At the r2SCAN+rVV10 level, Sr$_2$AuP$_2$ (C2/m) shows a stiffness coefficient c$_{46}$ of -3.1 GPa.

According to r2SCAN+U, Cu$_3$ZnF$_8$ (Cm) has a principal EFG component V$_{zz}$ at the Zn site of 1.07 ×10²¹ V/m², a Zn-site field-gradient asymmetry parameter of 0.79, a Zn quadrupolar coupling magnitude of 3.15 MHz and a highest nuclear quadrupole resonance frequency of zinc of 0.862 MHz.

At the r2SCAN meta-GGA level, BaNi$_3$Sn$_2$ (P6$_3$/mmc) shows a formation energy per atom of -0.29 eV atom⁻¹.

At the r2SCAN+U level, CuNiF$_5$ (P-1) shows a net spin moment of 0.29 μB/atom.

According to r2SCAN+rVV10, RbFeSeS (C2/m) has a net spin moment of 0.00 μB/atom.

At the r2SCAN+rVV10 level, Tl$_2$PbThS$_4$ (P2/m) shows a Th 6d electron count per atom (filled states) of 2.2, a Th 5f electron count per atom (filled states) of 0.6, a normalized first moment of the occupied Th 5f projected density of states about the VBM of -1.92 eV, a S 3p electron count per atom (filled states) of 4.6 and a normalized first moment of the occupied S 3p projected density of states about the VBM of -2.47 eV.

At the r2SCAN+rVV10 level, β-Al$_2$Te$_3$ shows a stiffness coefficient c$_{11}$ of 59.1 GPa, a stiffness coefficient c$_{12}$ of 14.3 GPa, a stiffness coefficient c$_{13}$ of 5.5 GPa, a stiffness coefficient c$_{22}$ of 32.5 GPa, a stiffness coefficient c$_{23}$ of 8.7 GPa and a stiffness coefficient c$_{33}$ of 25.9 GPa.

According to HSE06 hybrid DFT, Na3BP2 (P21/c) has a calculated E$_g$^dir of 2.77 eV and a calculated SOC-corrected band gap of 2.61 eV.

At the r2SCAN+rVV10 level, Rb$_2$PdBr$_3$Cl (Amm2) shows a calculated electronic band gap of 1.52 eV.

At the r2SCAN meta-GGA level, Sr$_2$Ga$_2$Al (C2/m) shows a Bader volume averaged over Sr sites of 21.5 Å^3, a Bader volume averaged over Ga sites of 34.6 Å^3 and a Bader volume averaged over Al sites of 21.8 Å^3.

According to r2SCAN meta-GGA, scheelite-type SmVO$_4$ has a ratio of bulk modulus to shear modulus of 2.48, a P-wave velocity V$_P$ of 6.29 km/s, a transverse wave speed c$_T$ of 3.22 km/s, an average elastic wave velocity v$_m$ of 3.61 km/s, a Debye temperature T$_D$ of 464 K and a κ$_{min}$ of 1.3 W/m·K.

At the r2SCAN meta-GGA level, FeAsP (Pmn21) shows a ΔE$_{hull}$ of 31 meV per atom, an atomisation energy per atom of 3.91 eV atom⁻¹ and a ρ of 6.50 g/cm³.